compound	space group	theory	remark	result
orthorhombic KAuSeS	Pmc2_1	TASK	-	hole mass (harmonic mean over directions) 1.799 m_e
hexagonal Hf2N2S	P6_3/mmc	mBJ	-	hole mass (harmonic mean over directions) 0.504 m_e
monoclinic Li2LaYSe4	P2/m	GGA-PBEsol	-	hole mass (harmonic mean over directions) 0.671 m_e; shear modulus (Hill average) 23.88 GPa; Young's modulus (Hill average) 60.37 GPa; Poisson's ratio (Hill average) 0.264; longitudinal speed of sound in a polycrystal 3.896 km/s
Pb4O2SBr2	C2/m	MS-PBEl	-	hole mass (harmonic mean over directions) 1.401 m_e
monoclinic ordered In0.5Al0.5Se	Cc	DFT-LDA	-	hole mass (harmonic mean over directions) 0.517 m_e
orthorhombic Ba2Y2Ag2S4TeSe	Amm2	TASK	doubtful	hole mass (harmonic mean over directions) 0.682 m_e
tetragonal ordered Ge0.5Si0.5S2	I-4	GLLB-SC	doubtful	hole mass (harmonic mean over directions) 1.333 m_e
triclinic Cs2Sn2Te5S	P1	r2SCAN meta-GGA	-	hole mass (harmonic mean over directions) 1.184 m_e; shear modulus (Hill average) 5.75 GPa; Young's modulus (Hill average) 14.87 GPa; highest zone-centre vibration of the computed cell 313.0 cm⁻¹; energy of mixing from CsSnS3 and CsSnTe3 in the P-1 structure 21.48 meV/atom; Poisson's ratio (Hill average) 0.292
In6GaP7	R3m	GGA-PBEsol	-	hole mass (harmonic mean over directions) 0.130 m_e; shear modulus (Hill average) 33.81 GPa; Young's modulus (Hill average) 87.07 GPa; elastic constant C11 119.2 GPa; elastic constant C12 45.15 GPa
tetragonal LiRb2TeF	P4/mmm	DFT-LDA	-	hole mass (harmonic mean over directions) 0.436 m_e
ZnAl4Sb4S	R3m	WC	-	hole mass (harmonic mean over directions) 0.197 m_e
BaPbHfZrO6	Cm	r2SCAN meta-GGA	-	hole mass (harmonic mean over directions) 1.182 m_e; highest zone-centre vibration of the computed cell 807.0 cm⁻¹; energy of mixing from BaPbHf2O6 and BaPbZr2O6 in the Imm2 structure -0.118 meV/atom
monoclinic Mg2TaN3	C2/m	GGA-PBEsol	-	hole mass (harmonic mean over directions) 0.503 m_e; shear modulus (Hill average) 142.8 GPa; Young's modulus (Hill average) 343.9 GPa; Poisson's ratio (Hill average) 0.204; longitudinal speed of sound in a polycrystal 7.270 km/s; transverse speed of sound in a polycrystal 4.431 km/s
monoclinic CdHgZn4Se2Te4	C2	GGA-PBEsol	-	hole mass (harmonic mean over directions) 0.119 m_e; shear modulus (Hill average) 20.56 GPa; Young's modulus (Hill average) 54.35 GPa; highest zone-centre vibration of the computed cell 195.5 cm⁻¹; energy of mixing from HgZn2SeTe2 and CdZn2SeTe2 in the Imm2 structure 0.055 meV/atom; Poisson's ratio (Hill average) 0.322
monoclinic Au2Al2Se3Te	C2	OFR2	doubtful	hole mass (harmonic mean over directions) 0.648 m_e
Ba3GaO4F	I4/mcm	GGA-PBEsol	doubtful	hole mass (harmonic mean over directions) 2.712 m_e
LiAg3TiS4	P-43m	PBEsol+U	-	hole mass (harmonic mean over directions) 0.649 m_e; shear modulus (Hill average) 12.77 GPa; Young's modulus (Hill average) 34.36 GPa; elastic constant C11 68.46 GPa; elastic constant C12 21.26 GPa; elastic constant C44 8.25 GPa
tetragonal AgAlGeSe4	I-4	r2SCAN meta-GGA	-	hole mass (harmonic mean over directions) 1.159 m_e
rhombohedral Pb7S2Se3Te2	R3m	AM05	-	hole mass (harmonic mean over directions) 0.942 m_e
rhombohedral MgCd2ZnSe4	R3m	r2SCAN+D4	-	hole mass (harmonic mean over directions) 0.358 m_e
Zn3TeN4	I-42m	HLE17	-	hole mass (harmonic mean over directions) 0.371 m_e
Ag2SrI4	C2/m	r2SCAN meta-GGA	-	hole mass (harmonic mean over directions) 0.886 m_e
tetragonal CaPb4Se4S	I4/m	r2SCAN meta-GGA	-	hole mass (harmonic mean over directions) 0.287 m_e; highest zone-centre vibration of the computed cell 192.6 cm⁻¹; energy of mixing from CaPb4S5 and CaPb4Se5 in the I4/m structure 4.487 meV/atom
rhombohedral La2PbTiO6	R-3	GGA-PBEsol	-	hole mass (harmonic mean over directions) 0.813 m_e; shear modulus (Hill average) 41.91 GPa; Young's modulus (Hill average) 110.8 GPa; elastic constant C11 217.9 GPa; elastic constant C12 109.3 GPa